CsYZnSe3 (space group Cmcm) | r²SCAN | minimum direct band gap in r2SCAN (starting point of the model): 2.64 eV [experiment: band gap 2.29 eV (orthorhombic, single crystal, (001) face)]
Cu2KSe2 (space group I4/mmm) | GGA-PBEsol | minimum eigenvalue of the electron-phonon resistivity tensor ρe-ph at 300 K: 35.58 μΩ-cm | resistivity anisotropy ρ_max/ρ_min: 6.77 | phonon contribution to the electrical resistivity at 77 K (Ziman formula): 10.14 μΩ-cm | temperature coefficient of the phonon-limited resistivity at 300 K: 0.35 % per K | Drude relaxation time at 300 K: 13.4 fs | Drude plasma frequency ωp from PBEsol: 2.72 eV
Cs6Hf3AsF15 (space group P31m) | r²SCAN | cell volume per atom: 21.9 A^3/atom
ZrHSe (space group R-3m) | r²SCAN | theoretical energy gap: 0.00 eV
LiScP2O7 (space group C2) | r²SCAN | ρ_calc: 3.02 g/cc | energy above the lowest-energy combination of other phases: 7 meV per atom | atomisation energy per atom: 5.77 eV/atom
AsTeI (space group P3m1) | r²SCAN+D4 | effective mass of electrons: 0.58 m_e
ordered W0.5Mo0.5N2 (space group P-6m2) | r²SCAN | ρ_calc: 9.77 g/cc | energy above the lowest-energy combination of other phases: 73 meV per atom
Zn2BiNaTe4 (space group P-3m1) | DD-r²SCANH with spin-orbit coupling | theoretical energy gap: 1.15 eV
Ru2Y (space group Fd-3m) | r²SCAN (remark: the magnetic order is undecided) | maximum local magnetic moment: 0.20 μB | magnetisation μ0M: 0.07 T | magnitude of the spin polarisation P at the Fermi energy: 44 % | FM stabilisation energy against the most favourable competing order: 3 meV per magnetic atom
PtCs2H6 (space group Fm-3m) | the Bethe-Salpeter equation (on r²SCAN's bands) | total oscillator strength f_tot of the first bright exciton: 4.73 per nm³ | singlet–triplet exchange splitting of the lowest exciton: 688.5 meV | BSE-calculated electron–hole binding energy of the lowest-lying spin-singlet exciton: 1.289 eV | energy of the first bright exciton relative to the lowest singlet exciton: 407 meV
AlTcTi2 (space group Fm-3m) | r²SCAN | ρ_calc: 5.97 g/cc | energy above the lowest-energy combination of other phases: 58 meV per atom | atomisation energy per atom: 5.32 eV/atom | Fermi-level density of states: 0.35 per eV per atom
MgBiBa2O6 (space group Fm-3m) | r²SCAN | ρ_calc: 6.90 g/cc | energy above the lowest-energy combination of other phases: 69 meV per atom | atomisation energy per atom: 4.69 eV/atom | Fermi-level density of states: 0.55 per eV per atom